cubic Ra2TlTaO6 (Fm-3m, no. 225) by HSE06 → bulk elastic modulus 143 GPa
cubic Li2AgSn (Fm-3m, no. 225), constrained to the Rh2AgSn lattice by r2SCAN → electron mean free path at 300 K 7.581 nm
hexagonal SrZn2 (P6/mmm, no. 191) by BEEF-vdW (remark: without LO-TO splitting) → maximum zone-center phonon frequency (no LO-TO splitting) 142 1/cm
Ruddlesden-Popper Sr2TiO4 (I4/mmm, no. 139) by LDA → computed min. direct gap 2.127 eV
LaSi3Ge2 (Imm2) by HSE06 → volume 19.5 Å3/atom
monoclinic V2PtS4Se2 (C2/m, no. 12) by rVV10 → volume 19.6 Å3/atom
trigonal YScAlN3 (P3m1, no. 156), +1% strain applied along the [0001] axis by PET-OMat-S (machine-learned potential) → strain energy 1.333 meV per atom, uniaxial stress (tension positive) 3.724 GPa
rhombohedral Cu2Zn3O5 (R3m, no. 160), constrained to the Cd2Zn3O5 lattice by PBEsol+DMFT → computed band-gap energy 2.46 eV
BaSr3C8 (C2) by LDA (remark: doubtful: the cell isn't fully relaxed) → directional harmonic mean hole mass ⟨1/mh*⟩⁻¹ 3.663 m₀, mixing enthalpy with respect to C2/c BaC2 and C2/c SrC2 5.985 meV per atom
cubic MgPt6Zn (Fm-3m, no. 225) by SG4 → aggregate compressional wave velocity VP 4.492 km/s, isotropic aggregate VS 2.296 km/s, elastic Debye temperature θD 312.7 K
GaAlSb2 (P3m1) by WC (remark: doubtful: the gap is so narrow that the bands may be crossed or inverted) → computed min. direct gap 0.108 eV
orthorhombic Zn5Se2S2Te (Imm2, no. 44) by PET-OMAD-S+D3(BJ) (machine-learned potential) → bulk elastic modulus 69 GPa